First-principles data

At the r2SCAN meta-GGA level, Ru on Al's site in InAl3P4 (P-43m) (an ordered alloy) (remark: this charge state isn't settled) shows a distance between Ru and its nearest neighbor P in the -1 charge state of 2.33 angstrom, a ruthenium displacement from the lattice site in the -1 charge state of 0.00 angstrom, a distance between Ru and its nearest neighbor P in the -2 charge state of 2.35 angstrom and a ruthenium displacement from the lattice site in the -2 charge state of 0.01 angstrom.